Calculated properties

InP, Cl replacing P, neutral, Cl relaxed off the site, like an interstitial beside a vacancy, 1e20 defects/cm³
functional: PBEsol (partly with r2SCAN force constants) + T-matrix and Boltzmann transport
remark: the same calculation in r2SCAN missed its lab check; rough, as an atom is too loosely held to be harmonic
lattice contribution to the thermal conductivity at 200 K: 15.2 W/m-K
lattice contribution to the thermal conductivity at 400 K: 9.66 W/m-K
lattice contribution to the thermal conductivity at 600 K: 7.15 W/m-K

SiH(NMe2)3 adsorbed on Si0.5Ge0.5(100), with OH on each dimer's Si and H on its Ge, on alternate sides of the row, coverage 0.82 per nm², intact
functional: r2SCAN+rVV10
remark: one random arrangement of the alloy
d_min(H···N) for O-H···N hydrogen bonds donated by the surface: 1.75 angstrom
largest Si-N bond length change upon adsorption: 0.025 angstrom
largest C-N bond length change upon adsorption: 0.017 angstrom
largest Si-H bond length change upon adsorption: 0.012 angstrom

hydroxylated α-cristobalite SiO2(101) (single silanols, 4.9 OH/nm²), band of the Si-O stretch of O bonded to Mo and Si (mixed with the bend of OH bonded to Si; one mode per cell) at the reacting site after the step O-H* + Mo(NMe2)4 → O-Mo(NMe2)3* + HNMe2, 1.6 nm² cell
functional: r2SCAN+rVV10
remark: the product may have lower forms
mean bond distance of the stretching bonds: 1.597 angstrom
Cartesian harmonic force constant k coupling the two atoms along their bond: 27.3 eV/Å²
fraction of the band's vibrational character from the assigned motion: 40 %

amorphous indium gallium zinc oxide with an atomic ratio of In:Ga:Zn = 2:3:1, Ga atom (bonded to 4 O; 3.55 Å from the defect) at an O vacancy holding one H (charge +1; as H on metal; the missing O was bonded to 2 Ga and 1 Zn; nearest metals Ga at 1.7 Å, Zn at 2.2 Å, Ga at 2.2 Å, Zn at 2.8 Å and Ga at 3.2 Å)
functional: DFT-r2SCAN
remark: such values missed their lab check; a learned potential made the glass; includes a lasting rearrangement of the glass
quadrupole interaction constant C_Q of the ⁷¹Ga nucleus: 18.6 MHz
η (EFG): 0.10

GaN, O replacing N next to H at an interstitial site, net spin 0 μB at charge +2 and 1 μB at charge +1, in a metastable form at charge +2
functional: HISS
remark: one charge is never the lowest (negative U); the pair isn't bound at some charges
configuration-coordinate difference ΔQ between the q = +2 and q = +1 equilibrium geometries: 4.03 amu^½ Å
maximum displacement of any atom between the q = +2 and q = +1 geometries: 0.42 angstrom

β-Si3N4(0001) with 6.0 Cl and 6.0 NH per nm², etch step (*N)2(*NH)SiCl + HF(g) + H2O(g) → (*N)(*NH)SiClF + *NH + H2O(g) (HF breaking the Si-N back bond (to *N), with H2O as the proton's relay), 1.50 nm² cell
functional: HSE06-D3(BJ)//r2SCAN+rVV10
remark: one edge is a state of the slab's back
calculated pre-reaction bandgap of the thin slab with surface states: 4.97 eV
highest occupied level of the slab relative to the vacuum level before reaction: -7.06 eV
pre-reaction lowest unoccupied energy level of the slab with respect to vacuum: -2.09 eV
calculated thin-slab band gap including surface states after the reaction step and removal of any gaseous product: 4.98 eV
highest occupied orbital energy ε_HOMO of the slab relative to E_vac (post-step, any volatile product removed): -7.13 eV
slab LUMO energy vs. vacuum after reaction, with any gas-phase product removed: -2.15 eV

CH2OH/Rh(211) with 1.7 acac nm⁻² preadsorbed, 1.78 nm² cell, acac: acetylacetonate
functional: RPBE//rev-vdW-DF2
remark: the same calculation in rev-vdW-DF2 missed its lab check on clean surfaces
formation energy (gas-phase references: CH4, H2O, H2): 1.50 eV

solid AlF3 (R-3c), etch reaction AlF3(s) + 3 iPrOH(g) → Al(OiPr)3(g) + 3 HF(g)
functional: r2SCAN+rVV10
overall energy of reaction per atom etched: 4.92 eV

a-In-Zn-O (cation ratio In:Zn = 1:5), In atom (bonded to 6 O; 2.86 Å from the defect) at interstitial H (charge -1; as a hydroxyl; nearest metals Zn at 2.4 Å, Zn at 2.4 Å, Zn at 2.6 Å, Zn at 2.8 Å and In at 2.9 Å)
functional: LAK on r2SCAN geometries
remark: such values missed their lab check, which had only other elements; a learned potential made the glass; it may ionize in a larger cell; metals trap two of the electrons, and in HSE06 such forms are almost never as stable as charge +1
¹¹⁵In NQCC (C_Q): -63 MHz

reaction Zr(CH3O)(MeCp)* → Zr(CH3O)* + (MeCp)* on Si-terminated ZrSi2(021) (axes c < a < b)
functional: RPBE//rev-vdW-DF2
remark: this method puts whole depositions too far uphill
reaction energy for separately adsorbed reactants and products: 0.89 eV

β-Ga2O3(100) slab in vacuum (6 cation layers, bulk space group C2/m), indexed on a 12.2 × 3.0 × 5.8 Å cell, 2×1 cell, bare, doped with 2 Zn for Ga and 1 O vacancy per 35 Å² cell, dopants in the second cation layer
functional: one-shot HSE06 on r2SCAN+rVV10 orbitals and geometries
remark: not checked against measurements; the k-mesh can miss a band edge
E_vac − E_VBM at the surface closest to the dopants: 8.07 eV
ionization potential on the side away from the dopants: 8.16 eV
depth of the conduction band minimum below the vacuum level of the face near the dopants: 4.26 eV
EEA at the face opposite the dopant side: 4.35 eV
calculated VBM–CBM gap (counting any surface states): 3.81 eV

Si(111)–Si3N4 interface, N atom (bonded to 3 Si at 1.72 to 1.84 Å; 5.0 Å from the defect's centre; 2.9 Å into the amorphous Si3N4 from the other interface) at an N vacancy (charge +1; 4.2 Å into the amorphous Si3N4 from the interface) in a stack
functional: r2SCAN ΔSCF on HSE06 geometries
remark: atoms' shifts narrowly missed their lab check; one small model of the interface; atoms move off their sites
ΔBE(N 1s) vs. the interior mean of defect-free amorphous Si3N4: 1.34 eV

wurtzite ZnO(0001) capacitor with W-terminated WN(0001) electrodes under short-circuit boundary conditions, 8 cation planes thick, NiAs-type WN strained to fit the film, single domain
functional: PBEsol with a finer k-mesh on r2SCAN+rVV10 geometries
remark: the same calculation in HSE06 missed its lab check; an interface reacted; carriers spilled into the film in r2SCAN+rVV10, so barriers and fields reflect a pinned band edge, not the interface
n-type SBH (polarization away from the interface): -0.08 eV
electron Schottky barrier height with polarization pointing toward the interface: -1.41 eV
depth of the valence-band maximum below the electrode Fermi level (P away from the interface): 0.79 eV
hole Schottky barrier height with polarization pointing toward the interface: 2.13 eV

an extra Ag atom in amorphous InGaZnO4, Fermi level at mid-gap
functional: DD-PBE0 on r2SCAN geometries
remark: not checked against measurements; a learned potential made the glass
lowest-energy charge state: 1 e

a-Si2N2O with coverages of 1.7 nm⁻² for NH2, 3.4 nm⁻² for OH and 3.4 nm⁻² for NH, etch step (*N)(*O)2Si(NH2) + HF(g) + HF(g) → (*N)(*O)SiF(NH2) + *OH + HF(g) (HF breaking the Si-O back bond, with a second HF as the proton's relay), at the Si that starts bonded to O at 1.63, O at 1.64, N at 1.71 and N at 1.72 Å, whose 1.63 Å bond breaks, 1.18 nm² cell
functional: RPBE//r2SCAN+rVV10
remark: r2SCAN+rVV10 missed its lab check on barriers; a better way to the gas may need less; a higher saddle may lie on the way; its edge-sharing tetrahedra may be unusually reactive; one patch of a glass that a learned potential made; one site of one small amorphous model; the surface is metastable, as it has a lower form
overall activation energy (maximum energy rise from any state to any later state, desorption included): 1.44 eV

NH2O⁻ attack on SiH(GeH3)2–H (molecular model of SiGe) in water with rupture of the Si–H bond, 3 further explicit waters, etchant at 1 mol/L, associative path
functional: ωB97M-V/SMD//B3LYP-D4
remark: this method missed its lab check
ΔG‡(25 °C, largest rise from reactants or any earlier minimum): 75.0 kJ mol⁻¹
log10 of the reaction rate per bond in 1/s from the Eyring equation at 25 °C with 1 M etchant: -0.3
log k2 (Eyring, per bond, k2 in M⁻¹ s⁻¹, 25 °C, infinite dilution): -0.3

the first intermediate in the aqueous cleavage of the Si-Ge bond of Si(GeH3)(OH)2-GeH3 (a cluster model of SiGe) by water, 4 further explicit waters, in pure water, associative path; at this point: adduct
functional: B3LYP-D4/C-PCM
silicon–germanium separation along the bond to the leaving group: 2.520 angstrom

AlTi2N (P63/mmc, No. 194), MAX-phase structure, in shear on (10-10) along [-12-10], other stresses relaxed
functional: DFT-r2SCAN
effective elastic constant of the slowest sound wave at shear strain γ = 24.5%: 2.6 GPa

intergranular titanium diffusion along the Σ3(111)[1-10] symmetrical tilt boundary in fcc aluminum
functional: DFT-r2SCAN
remark: this method missed its lab check
energy of substitutional Ti relative to the lowest-energy Ti configuration there: 0.00 eV
energy of the Ti–vacancy complex on Al sites above the most stable Ti configuration there: 0.55 eV

gaseous EtCp, name: ethylcyclopentadienyl radical
functional: G0W0@ωB97X-D3(BJ)//ωB97X-D3(BJ)
remark: not checked against measurements
negative of the energy of occupied level 19 relative to vacuum, counted from the highest, degenerate levels grouped: 24.8 eV
negative of the energy of occupied level 20 relative to vacuum, counted from the highest, degenerate levels grouped: 26.7 eV

fluorine-passivated α-Al2O3(0001) with 15.3 fluorine atoms per nm², ligand transfer F* + Si(CH3)3(OCH3) → OCH3* + SiF(CH3)3, which hands OCH3 to a top Al atom (originally bonded to 3 O and 3 F), 1.37 nm² cell
functional: r2SCAN+rVV10
remark: this method missed its lab check on barriers; a surface atom is also pulled from its site; the product has a lower form
overall energy barrier, desorption included (largest energy rise from any state to any later state): 2.97 eV

monoclinic ZrO2 (P21/c), C on O's site next to Ge on Zr's site, charge -1, spin 1/2, on the O site with 4 Zr at a mean 2.21 Å, about C1 symmetry, nucleus: Zr with 6 O at 2.05 to 2.30 Å and 1 C at 2.37 Å, 2.37 Å from the atom with the most spin
functional: PBEsol on HSE06 geometries
remark: this charge is never the stable one; the isotropic part lacks core polarization
⁹¹Zr dipolar hyperfine term T (A∥ = a_iso + 2T): -12.2 MHz

gas-phase dissociation Hf(OMe)4(thf) → Hf(OMe)4 + THF, thf: tetrahydrofuran
functional: ωB97M-V//ωB97X-D3(BJ)
remark: not checked against measurements
bond dissociation energy at 0 K: 0.59 eV

adsorbed CHCHCHCHC splitting into adsorbed CHCHC and C2H2 on the C54-TiSi2(131) slab (Si/Ti-terminated, axes a < b < c)
functional: optB88-vdW//rev-vdW-DF2
remark: not checked against measurements
reaction energy for separately adsorbed reactants and products: -0.06 eV